With HSE06, we obtain for Cd2SnGeAs4 (I-42m) an atomic volume of 26.8 Å^3/atom.
With optB88-vdW, we obtain for L12 Cu$_3$Ag an atomic volume of 13.8 Å^3/atom.
With HSE06, we obtain for trigonal BeBaAsH (#156) an atomic volume of 18.3 Å^3/atom.
With PET-MAD-S 1.6 (machine-learned potential), we obtain for orthorhombic RhAsTe (#29) an atomic volume of 19.9 Å^3/atom.